Computed values

hybrid DFT (HSE06) run on Pb₇Se₂Te₅ [P1̄], neutral selenium on the tellurium site (site 1 of 3), 28-atom host supercell finished: calculated largest E_g near the Fermi energy = 0.895 eV, calculated energy gap between occupied and unoccupied states = 0.895 eV
DFT-PBEsol run on Sc5RuPd4 [P4/mmm], neutral Pd vacancy (site 2 of 2), 40-atom cell, from the pure elements finished: defect formation enthalpy ΔH_f = 2.3 eV
HSEsol run on AuAl [P6₃/mcm], (0001) surface plane, 7.1 Å slab (remark: doubtful) finished: density of electronic states g(E) within roughly 0.2 eV on either side of the Fermi level = 0.301 states/eV per atom
DFT (r2SCAN) run on Eu2SeS3 [Imm2] (remark: doubtful: it includes the strain energy of another functional's geometry) finished: mixing enthalpy with respect to Immm EuSe₂ and Immm EuS₂ = -7.509 meV per atom